DFT results

According to r2SCAN+U, tetragonal Na₄PuO₅ (space group #87) has a cell volume per atom of 12.8 Å^3/atom.